compound	symmetry	system	method	remark	result
monoclinic HfO₂	-	Mg substitutional on Hf (MgHf), net spin 1 μB at charge -1 and 0 μB at charge -2	HISS	one charge is never the lowest (negative U); this method missed its lab check	transition level above valence band (-1/-2) 1.64 eV; transition level below conduction band (-1/-2) 4.94 eV
quartz (O₂Si)	P3₂21	N at an interstitial site (Nᵢ)	DD-RSH-CAM	a lower state may be missing; the host's gap may be too wide; this method missed its lab check	transition level above valence band (-1/-3) 8.46 eV; transition level below conduction band (-1/-3) 2.46 eV
MgAl2O4 spinel	Fd-3m	Mo on Mg's site	DD-RSH-CAM	less sure for a partly filled d or f shell; the host's gap may be too wide	transition level above valence band (+4/+3) 2.27 eV; transition level below conduction band (+4/+3) 6.97 eV; transition level above valence band (+3/+2) 2.63 eV; transition level below conduction band (+3/+2) 6.60 eV; transition level above valence band (+2/+1) 5.16 eV; transition level below conduction band (+2/+1) 4.07 eV
a vacancy of Ge in free-standing monolayer GeS (puckered)	-	-	HSE06	such values missed their lab check	transition level above valence band (+1/0) -0.03 eV; transition level below conduction band (+1/0) 2.49 eV; transition level relative to the vacuum level (+1/0) -5.62 eV; transition level above valence band (0/-2) 1.66 eV; transition level below conduction band (0/-2) 0.79 eV; transition level relative to the vacuum level (0/-2) -3.93 eV